Simulation summary

RPBE//rev-vdW-DF2 run on elementary step SiFCH₃* → SiCH₃* + F* on the Si-terminated ZrSi₂(021) surface, axes c < a < b (remark: not checked against measurements) finished: reaction energy (each species adsorbed separately) = -0.24 eV
r2SCAN+rVV10//rev-vdW-DF2 run on reaction AlCl₂* → AlCl* + Cl* on Al-terminated D023-ZrAl₃(110) (remark: this method puts whole depositions too far uphill) finished: reaction energy (each species adsorbed separately) = 0.02 eV
r2SCAN+rVV10//rev-vdW-DF2 run on dissociation of Mo(cyclo[CCHCHCHCHCH])(C₆H₆)* into Mo(C₆H₆)* and cyclo[CCHCHCHCHCH]* on the Si-terminated Mo₅Si₃(110) surface (remark: this method puts whole depositions too far uphill) finished: reaction energy (each species adsorbed separately) = -0.64 eV
r2SCAN on r2SCAN+rVV10 geometries run on a-SiOₓ (x = 1.75, Si₄₀O₇₀ model), reaction Si-O + HBr → Si-Br + H-O of one molecule with one Si-O bond, one site picked for a low-lying product, d(Si–O) = 1.64 Å, ∠Si–O–Si = 128°, attacked Si bound to 4 O, leaving O to 2 Si (remark: the same calculation in r2SCAN+rVV10 missed its lab check on reaction energies; the glass is a bond-switching model) finished: reaction energy (from the free gas and the empty glass, negative if favourable) = -0.12 eV
r2SCAN+rVV10//rev-vdW-DF2 run on HCOOH* → HCOO* + H* on Ru(101̄5) with 0.6 p-cymene molecules per nm² preadsorbed, 1.69 nm² cell, cymene: p-cymene (remark: not checked against measurements; an adsorbed state may be short-lived; the search may have missed a lower arrangement of the layer) finished: reaction energy (each species adsorbed separately) = -1.25 eV
rev-vdW-DF2 on r2SCAN+rVV10 geometries run on a-Al₃O₃N, reaction Al-N + HCl → Al-Cl + H-N of one molecule with one Al-N bond, single typical site, bond length 1.84 Å, target Al coordination: 1 O and 3 N, leaving N coordination: 4 Al, angles to the bond at N: 102°, 107°, 118° (remark: the same calculation in r2SCAN+rVV10 missed its lab check on reaction energies; a learned potential made the glass; other bonds change too; the search is unsure in glasses with a metal; the molecule falls apart with no barrier; the attacked bond doesn't fully break; includes a lasting rearrangement of the glass) finished: reaction energy (from the free gas and the empty glass, negative if favourable) = 2.74 eV
r2SCAN+rVV10 run on ZrO₂(001) (monoclinic phase, bare surface), etch step SF4(g) → 2 F (each on 2 Zr) + SF2 (on 1 O), with the surface's Zr-O parted (SF4 breaking its S-F bond), 1.07 nm² surface cell (remark: not checked against measurements; the surface is metastable, as it has a lower form) finished: reaction energy (from the separated reactants to the product) = -5.17 eV
r2SCAN+rVV10//rev-vdW-DF2 run on H₂* → 2 H* on Al-terminated RuAl(100) with 14.9 Al atoms per nm² preadsorbed, surface cell area 1.07 nm² (remark: not checked against measurements; the layer is metastable) finished: reaction energy (each species adsorbed separately) = -0.52 eV
rev-vdW-DF2 run on step N₂H₄* → NH₂NH* + H* on hfac-precovered Ir(211) (1.6 hfac/nm²), 1.82 nm² cell, hfac: hexafluoroacetylacetonate (remark: not checked against measurements) finished: reaction energy (each species adsorbed separately) = 0.04 eV
r2SCAN+rVV10//rev-vdW-DF2 run on reaction CH* → C* + H* on Al/Cu-terminated θ-CuAl2(101) (remark: not checked against measurements; the surface itself rearranges) finished: reaction energy (each species adsorbed separately) = 0.26 eV
RPBE//rev-vdW-DF2 run on reaction Al(CH₃CH(CH₂)CH₃)3* + CuI* → Al(CH₃CH(CH₂)CH₃)3I* + Cu* on Al/Cu-terminated η2-CuAl(001) (axes b < c < a) (remark: this method puts whole depositions too far uphill; a pose with a barely broken bond is lower) finished: reaction energy (each species adsorbed separately) = 0.47 eV
rev-vdW-DF2 run on Al–F bond cleavage in Al(CH₃CH(CH₂)CH₃)2F* to give Al(CH₃CH(CH₂)CH₃)2* and F* on the Al-terminated (100) surface of NiAl (remark: this method puts whole depositions too far uphill) finished: reaction energy (each species adsorbed separately) = 0.03 eV
HSE06-D3(BJ)//r2SCAN+rVV10 run on clean bixbyite-type Y₂O₃(111), etch step *OH + *OH → *O + H2O(g) (H2O forming from OH and a neighbouring OH; once the site has reacted with 2 HCl), 1.94 nm² surface cell (remark: not checked against measurements; other bonds change too; the initial surface may have a lower form) finished: reaction energy (to the separated products, at the best site found) = 2.88 eV
rev-vdW-DF2//r2SCAN+rVV10 run on α-cristobalite SiO2(101) with 4.9 single silanols per nm², reaction O-AlEt2* + O3 → O-AlEt(OOOEt)* (oxidant's insertion; following O-H* + AlEt3 → O-AlEt2* + C2H6; the grafted Al is bonded to one O and one OH of the surface), 1.63 nm² cell (remark: not checked against measurements) finished: reaction energy (from the separated reactants to the product) = -3.56 eV, reaction energy (from the separated reactants to the product, at the best site found) = -3.80 eV
RPBE//rev-vdW-DF2 run on reaction AlCl* → Al* + Cl* on Al/Rh-terminated RhAl(110) precovered with 4.9 AlCl per nm², surface cell area 1.01 nm² (remark: this method puts whole depositions too far uphill; an adsorbed state may be short-lived) finished: reaction energy (each species adsorbed separately) = 1.50 eV
rev-vdW-DF2 run on Si₂H₆(ads) → 2 SiH₃(ads) on Rh(111) with 11.9 preadsorbed F atoms per nm², surface cell area 1.01 nm² (remark: not checked against measurements; an adsorbed state may be short-lived; it may split as it lands) finished: reaction energy (each species adsorbed separately) = 0.01 eV
r2SCAN on r2SCAN+rVV10 geometries run on hydrogen-free silicon oxycarbide glass with 9 atomic percent carbon (simulated as Si₄₂C₁₀O₆₄), reaction Si-O + HBr → Si-Br + H-O of one molecule with one Si-O bond, average of 3 typical bonds (remark: the same calculation in r2SCAN+rVV10 missed its lab check on reaction energies; the glass is a bond-switching model; at some sites the attacked bond doesn't fully break) finished: reaction energy (from the free gas and the empty glass, negative if favourable) = 1.67 eV
optB88-vdW//rev-vdW-DF2 run on the reaction SiHCl3* → SiHCl2* + Cl* on Si-terminated CoSi2(111) precovered with 16.1 Si per nm², 1.12 nm² cell (remark: not checked against measurements) finished: reaction energy (each species adsorbed separately) = -0.84 eV
HSE06-D3(BJ)//r2SCAN+rVV10 with a ωB97M-V cluster correction run on otherwise H-terminated 4H-SiC(112̄0), reaction F* + H* → HF(g) (recombinative desorption) at two bonded surface atoms (Si-F and C-H), 1.07 nm² supercell (remark: not checked against measurements) finished: reaction energy (to the separated products) = 4.55 eV, reaction energy (to the adsorbed products, before desorption) = 3.99 eV, desorption energy of the gaseous product = 0.56 eV
RPBE//r2SCAN+rVV10 run on N-adatom-decorated InN(0001)-(2×2) covered with H apart from the reacting site, reaction Cl* + H* → HCl(g) (recombinative desorption) at an adatom and the nearest rest atom (N-H and In-Cl), 1.30 nm² surface cell (remark: not checked against measurements; a structure isn't fully relaxed) finished: reaction energy (to the separated products) = 3.48 eV
rev-vdW-DF2 run on the reaction Mo(C6H6)2* + O* → Mo(cyclo[CCHCHCHCHCH])(C6H6)* + OH* on Mo(111) (remark: this method puts whole depositions too far uphill; an adsorbate's ring lies on the surface, and has nearly left its metal) finished: reaction energy (each species adsorbed separately) = -3.29 eV
optB88-vdW//rev-vdW-DF2 run on the reaction SiH3CH3* → CH3* + SiH3* on Si-terminated Mo3Si(110) precovered with 3.0 CO per nm², 1.35 nm² cell (remark: not checked against measurements) finished: reaction energy (each species adsorbed separately) = 0.14 eV
PBE0-D3(BJ) on r2SCAN+rVV10 geometries run on amorphous Si4O5N2, reaction Si-N + HBr → Si-Br + H-N of one molecule with one Si-N bond, at one 1.62 Å bond picked for a low transition state, with the attacked Si bonded to 4 N, and the leaving N to 2 Si at an angle of 142° to the bond (remark: the same calculation in r2SCAN+rVV10 missed its lab check on reaction energies; a learned potential made the glass; the attacked bond doesn't fully break) finished: reaction energy (from the free gas and the empty glass, negative if favourable) = -0.87 eV
PBE0-D3(BJ) on r2SCAN+rVV10 geometries run on a-Ta₃N₅, reaction Ta-N + NH3 → Ta-NH2 + H-N of one molecule with one Ta-N bond, one scissile bond of 2.2 Å chosen for a low-energy transition state and product, 6 N around the attacked Ta, 3 Ta around the leaving N at 94° and 172° to the scissile bond (remark: the same calculation in r2SCAN+rVV10 missed its lab check on reaction energies; a learned potential made the glass; other bonds change too; the search is unsure in glasses with a metal; the attacked bond doesn't fully break) finished: reaction energy (from the free gas and the empty glass, negative if favourable) = -0.94 eV
rev-vdW-DF2//r2SCAN+rVV10 run on hydroxylated monoclinic-phase HfO₂(1̄11) at 2.3 terminal plus 2.3 bridging OH per nm², reaction O-H* + SiH2Me2 → O-SiHMe2* + H2 (first ligand exchange), 1.31 nm² supercell (remark: not checked against measurements; other bonds change too) finished: reaction energy (from the separated reactants to the separated products) = -0.55 eV, reaction energy (from the separated reactants to the adsorbed products, before desorption) = -0.62 eV, desorption energy of the gaseous product = 0.08 eV
rev-vdW-DF2 run on reaction Ti(CH3CH(CH3)O)4* → Ti(CH3CH(CH3)O)3* + CH3CH(CH3)O* on Si-terminated C54-TiSi2(111) (remark: this method puts whole depositions too far uphill) finished: reaction energy (each species adsorbed separately) = -0.07 eV
rev-vdW-DF2//r2SCAN+rVV10 run on Cl-terminated Si(100)-(2×1), one Cl per dimer atom, etch step Cl(g) → Cl (on its neighbour Si), with none of the surface's bonds parted (the first reaction of Cl• near the Si-Si back bond of (*Si)2(*SiCl)SiCl; doped with As; As in place of a subsurface Si, two bonds from the site), 1.18 nm² surface cell (remark: not checked against measurements; the product is barely a minimum; without the halogen atom's spin-orbit coupling) finished: reaction energy (from the separated reactants to the product) = -2.68 eV
rev-vdW-DF2//r2SCAN+rVV10 run on (100) surface of HfF₄, ligand transfer F* + CH3COOH → CH3COO* + HF, which hands CH3COO to a top Hf atom (originally bonded to 6 F), 1.52 nm² surface cell (remark: not checked against measurements; the product has a lower form) finished: reaction energy (from the separated reactants to the separated products) = -0.08 eV, desorption energy of the gaseous product = 0.63 eV
optB88-vdW//rev-vdW-DF2 run on the reaction Al(CH3)(Cp)* → Al(Cp)* + CH3* on Al-terminated Ni2Al3(10-11) (remark: this method puts whole depositions too far uphill) finished: reaction energy (each species adsorbed separately) = -0.36 eV
RPBE//r2SCAN+rVV10 run on bare W(110) surface, reaction WF4* → WF3* + F* (further dissociation; following WF6 → WF5* + F* and then WF5* → WF4* + F*; the grafted W is bonded to four W of the surface), 1.13 nm² surface cell (remark: not checked against measurements) finished: reaction energy = -0.19 eV, reaction energy (to the product, at the best site found) = -0.31 eV
rev-vdW-DF2 run on reaction ScCp2Cl* + Si* → ScCp2* + SiCl* on Sc/Si-terminated ScSi(010) (axes c < a < b) (remark: this method puts whole depositions too far uphill; a bond is so stretched that an adsorbate may be little more than its pieces) finished: reaction energy (each species adsorbed separately) = 1.07 eV
RPBE//r2SCAN+rVV10 run on Si₀.₅Ge₀.₅(100)-2×1 with one Cl saturating the dangling bond of each dimer atom, etch step (*Ge)(*Si)SiCl2 + HCl(g) → (*Ge)SiCl3 + *SiH (HCl breaking the Si-Si back bond; once the site has reacted with 1 HCl), 1.22 nm² surface cell (remark: not checked against measurements; includes the strain of a crowded layer; one random arrangement of the alloy; other bonds change too) finished: reaction energy (from the separated reactants to the product) = -0.03 eV